DFT results

ZrMn2B2 (space group I4/mmm), (100) surface, 10.1 Å film | HISS | net magnetic moment 1.39 μB/atom
CuAlF6 (11-20) surface (space group R-3), 7.3 Å film | HSE06 hybrid DFT | net magnetic moment 0.08 μB/atom
Hf2VSnS8 (space group P2/m) | r2SCAN+D3(BJ) | net magnetic moment 0.08 μB/atom
hcp Co (space group P63/mmc), (0001) surface, 9.9 Å film | HSE06 hybrid DFT (remark: doubtful: the cells may be in different spin or electronic states, so their differences needn't come from the stated change) | net magnetic moment 1.84 μB/atom